| crystal | space group | case | functional | calculated smallest direct gap [eV] | observed |
|---|---|---|---|---|---|
| SnGeSi2O8 | #143 | +1.6% biaxial strain parallel to (0001) | HSE06@PBE | 5.383 | - |
| vacancy-ordered double perovskite Cs2SnCl6 | Fm-3m | +2% biaxial strain in the (001) plane | PBE0@PBE | 4.719 | unstrained Cs2SnCl6 (vacancy-ordered double perovskite, Fm-3m): band gap = 3.9 eV |
| Al3PAs2 | #156 | -1.2% biaxial strain parallel to (0001) | HSE06 | 3.115 | - |
| Sn2CuSbCl8 | #99 | - | rev-vdW-DF2 | 0.458 | - |